Simulation summary

revTPSS run on Cu₂NiPbS₄ in I-4 finished: volume per atom = 19.7 Å³/atom